Calculated properties

When MnSiTe3 (R-3) is calculated with r2SCAN+rVV10, the energy of formation is -0.29 eV per atom.